Calculated properties

At the DFT-PBEsol level, monoclinic ordered In$_{0.75}$Sc$_{0.25}$N [Pc, monoclinic] shows a calculated VBM–CBM gap of 0.85 eV.
At the PBE+D3 level, PbBi5 [P-62m] (at 3 GPa) (remark: doubtful) shows a D(E) averaged from about 0.2 eV below to about 0.2 eV above E$_F$ of 0.532 states/eV per atom.
At the DFT-PBEsol level, tetragonal Pb$_2$Ge$_2$Se$_2$TeS [P4/mmm, tetragonal] shows an atomic volume of 25.8 A^3/atom.
According to PW91, cubic Ti$_4$C$_3$N [Pm$\bar{3}$m, cubic] has a bulk elastic modulus of 261 GPa.
According to PBE+D3(BJ), orthorhombic In$_2$O$_2$ClBr [Pmm2, orthorhombic] (+1.5% shear strain between [100] and [001]) (remark: without LO-TO splitting) has a top zone-centre optical mode of 604 1/cm.
According to rev-vdW-DF2, trigonal Ti$_3$Ta$_3$Al$_2$C$_4$ [P$\bar{3}$m1, trigonal] has a D(E) averaged from about 0.4 eV below to about 0.4 eV above E$_F$ of 0.321 states/eV per atom.
According to PW91, WC-type NbN has a D(E) averaged from about 0.2 eV below to about 0.2 eV above E$_F$ of 0.116 states/eV per atom and a total energy with respect to the NaCl-type structure of -173.7 meV atom⁻¹.
According to DFT-PBEsol, tetragonal SrPd$_2$Si$_2$ [I4/mmm, tetragonal] has a D(E) averaged from about 0.2 eV below to about 0.2 eV above E$_F$ of 0.572 states/eV per atom.
At the LDA (VWN) level, orthorhombic MnFePtNi [Pmmm, orthorhombic] (remark: doubtful) shows a Fermi velocity averaged over the Fermi surface of 2.609 10⁵ m/s.
At the MACE-MPA-0 (machine-learned potential) level, trigonal TiSi$_3$C$_4$ [P3m1, trigonal] shows a softest optical mode frequency at q = 0 (negative if unstable) of 133.4 1/cm.
At the DFT-PBEsol level, PtGe [P63mc] (remark: doubtful: it includes the strain energy of another functional's geometry) shows a ΔE relative to Pnma of 376.2 meV atom⁻¹.
According to DFT-PBE, Pb2CdAs2 [Cmc21] (+3% shear strain between [100] and [001]) has a calculated direct gap E$_g$,dir of 0.544 eV.
At the PET-OMAD-S+D3(BJ) (machine-learned potential) level, BaZnAsF [P4/nmm] (-0.8% uniaxial strain along [100]) shows an energy relative to the unstrained structure of 0.376 meV atom⁻¹ and a uniaxial stress (tension positive) of -0.751 GPa.
According to DFT (r2SCAN), tetragonal Si$_3$C [P$\bar{4}$m2, tetragonal] (+1.2% biaxial strain in the (001) plane) has an a-axis lattice constant of 3.469 Å, a c of 4.962 Å, a calculated density of 2.678 g/cm³, a mean NN distance of 2.074 Å, a shortest Si–X distance (X in the first shell) of 2.008 Å and a maximum first-shell bond length around silicon of 2.273 Å.
According to PBE+D3(BJ), TaMo2ReS8 [Imm2] has a directionally averaged hole effective mass (harmonic mean) of 0.709 m₀.
According to DFT-PBE, tetragonal Rb$_2$Mg$_2$SbBi [P4mm, tetragonal] (+2% uniaxial strain along [001]) has a softest optical mode frequency at q = 0 (negative if unstable) of 54.49 1/cm.
At the WC level, tetragonal TiCuAl$_2$ [P4/mmm, tetragonal] shows a D(E) averaged from about 0.2 eV below to about 0.2 eV above E$_F$ of 0.452 states/eV per atom and a Fermi velocity averaged over the Fermi surface of 4.599 10⁵ m/s.
According to DFT (r2SCAN), rhombohedral MgSnO$_3$ [R32, rhombohedral] has a CBM effective mass of 0.29 m₀.
According to DFT-PBE, NbTi2Mo3N6 [P3m1] (at 5 GPa) has a D(E) averaged from about 0.4 eV below to about 0.4 eV above E$_F$ of 0.523 states/eV per atom.
According to DFT-PBEsol, B2 AgCl has a total energy with respect to the NaCl-type structure of 78.64 meV atom⁻¹.
At the DFT-PBEsol level, tetragonal BaSr$_2$Ge$_3$O$_9$ [P4/mmm, tetragonal] (+3% biaxial strain in the (110) plane) shows an atomic volume of 11.9 A^3/atom.
According to CHGNet 0.3.0 (machine-learned potential), rhombohedral ordered PbS$_{0.5}$Se$_{0.5}$ [R$\bar{3}$m, rhombohedral] has an atomic volume of 28.6 A^3/atom.
At the DFT-PBEsol level, Ni2SeO [P4/mmm] (at 7.5 GPa) shows an a-axis lattice constant of 3.213 Å, a c of 4.483 Å, a calculated density of 7.618 g/cm³, a mean NN distance of 2.242 Å, a shortest Se–X distance (X in the first shell) of 2.242 Å and a maximum first-shell bond length around selenium of 2.272 Å.
At the DFT-PBEsol level, a sheet of HfSeO shows a mean NN distance of 2.293 Å, a thickness between the outermost atoms of 2.534 Å, an a-axis lattice constant of 3.414 Å and an average of the 3 shortest interatomic distances from the O site of 2.126 Å.
According to DFT-PBEsol, MgZnO2 [Cm] has a shortest Zn–X distance (X any atom) of 1.964 Å.
At the DFT-PBE level, rhombohedral CdGeSeTe [R3m, rhombohedral] shows a heat of formation of -0.25 eV/atom.
At the DFT (LDA) level, tetragonal Pb$_2$ZrTiO$_6$ [I4/m, tetragonal] shows a directionally averaged hole effective mass (harmonic mean) of 0.649 m₀.
According to DFT-PBE, trigonal In$_6$PAs$_4$Sb [P3m1, trigonal] (+1.2% uniaxial strain along [0001]) has an a-axis lattice constant of 4.386 Å, a c of 21.85 Å, a calculated density of 5.206 g/cm³, a mean NN distance of 2.678 Å, a shortest As–X distance (X in the first shell) of 2.677 Å and a maximum first-shell bond length around arsenic of 2.701 Å.
According to revPBE, ScGaN2 [R-3m] (remark: doubtful: it includes the strain energy of another functional's geometry) has a heat of formation of -0.78 eV/atom.
According to PET-OMAD-S (machine-learned potential), hexagonal ordered W$_{0.25}$Mo$_{0.75}$N [P$\bar{6}$m2, hexagonal] has an elastic tensor component C$_{44}$ of 223.6 GPa.
According to DFT (r2SCAN), In3GaTe4 [I422] (at 0.5 GPa) has an a-axis lattice constant of 8.398 Å, a c of 7.156 Å, a calculated density of 6.083 g/cm³, a mean NN distance of 3.008 Å, a shortest Ga–X distance (X in the first shell) of 3.554 Å and a maximum first-shell bond length around gallium of 3.578 Å.
According to r2SCAN+D3(BJ), InGaSSe [R3m] (-3% uniaxial strain along [11-20]) has an a-axis lattice constant of 3.800 Å, a c of 24.46 Å, a calculated density of 4.909 g/cm³, a mean NN distance of 2.474 Å, a shortest Ga–X distance (X in the first shell) of 2.452 Å and a maximum first-shell bond length around gallium of 2.612 Å.